DFT results

Pb8S6SeTe (R-3m), -1% uniaxial strain along [0001] | SCAN | strain energy 0.446 meV/atom | uniaxial tensile stress (negative in compression) -0.511 GPa
Zr3GeO8 (No. 121), +2% strain along the [110] axis, no transverse cell relaxation | DFT-PBE | strain energy 4.514 meV/atom | uniaxial tensile stress (negative in compression) 6.675 GPa
GaAlO3 (No. 31), (001)-plane biaxial strain: +1% | MACE-MPA-0 (machine-learned potential) | strain energy 1.577 meV/atom | average of the two in-plane principal stresses (tension taken as positive) 1.726 GPa
WMoSeTe2S (No. 156), (0001)-plane biaxial strain: +1.5% | DFT-r2SCAN (remark: doubtful: it includes the strain energy of another functional's geometry) | strain energy 0.956 meV/atom
TaSiC2 (No. 186), (0001) biaxial strain, ε∥ = +2.25%, ε⊥ = 0 | PET-MAD-S 1.6 (machine-learned potential) | strain energy 17.26 meV/atom | average of the two in-plane principal stresses (tension taken as positive) 9.537 GPa
SnPb2S3 (Immm), +4.5% biaxial strain in the (001) plane | LAK | strain energy 31.85 meV/atom | average of the two in-plane principal stresses (tension taken as positive) 3.920 GPa
YSi2NbO8 (No. 82), (001)-plane biaxial strain: -1.2% | SevenNet-l3i5 (machine-learned potential) | strain energy 3.466 meV/atom | average of the two in-plane principal stresses (tension taken as positive) -4.567 GPa
KInP2S7 (No. 5), (010)-plane biaxial strain: -1.5% | DFT-PBEsol | strain energy 1.753 meV/atom | average of the two in-plane principal stresses (tension taken as positive) -0.698 GPa
calcite-type scandium borate, under +2.4% shear between [0001] and [1-100] | DFT-PBEsol | strain energy 1.393 meV/atom | shearing stress 1.845 GPa
rhombohedral potassium niobate, under uniaxial strain of -1% in the [11-20] direction | CHGNet 0.3.0 (machine-learned potential) | strain energy 0.470 meV/atom | uniaxial tensile stress (negative in compression) -1.050 GPa
1T-platinum disulfide, (0001)-plane biaxial strain: -3.6% | rev-vdW-DF2 | strain energy 30.80 meV/atom | average of the two in-plane principal stresses (tension taken as positive) -7.224 GPa
TiO2 (titanium dioxide) (No. 227), (001)-plane biaxial strain: +2.4% | MACE-MPA-0 (machine-learned potential) | strain energy 4.347 meV/atom | average of the two in-plane principal stresses (tension taken as positive) 1.206 GPa
Zn7S6Se (Imm2), -0.5% biaxial strain in the (001) plane | MACE-MPA-0 (machine-learned potential) | strain energy 0.244 meV/atom | average of the two in-plane principal stresses (tension taken as positive) -0.382 GPa
ZrSi2O6 (No. 21), (001)-plane biaxial strain: +3.6% | DFT-PBE | strain energy 13.39 meV/atom | average of the two in-plane principal stresses (tension taken as positive) 3.549 GPa
Ti2SiTe6 (No. 12), (001)-plane biaxial strain: +1% | rev-vdW-DF2 (remark: doubtful) | strain energy 1.654 meV/atom
La2Y2N3F3 (Pm), +1.6% uniaxial strain along [001] | SevenNet-0 (machine-learned potential) | strain energy 1.022 meV/atom | uniaxial tensile stress (negative in compression) 1.181 GPa